DFT results

Task: estimate the DD-r2SCAN result for interstitial C in monoclinic HfO2 (space group P21/c) (net spin 0 μB at charge +4 and 1 μB at charge +3, in a metastable form at charge +3) (remark: one charge is never the lowest (negative U); such values missed their lab check).
Answer: relaxation energy (charge +4, from the geometry of charge +3) 1.32 eV, Huang Rhys factor (charge +4, from the geometry of charge +3) 40, effective phonon energy (charge +4, along the +4/+3 configuration coordinate) 28 meV and effective phonon energy (charge +3, along the +4/+3 configuration coordinate) 28 meV